First-principles data

ordered W0.25Mo0.75Se1.25Te0.75 in P3m1, No. 156
functional: rVV10
volume: 23.2 Å³/atom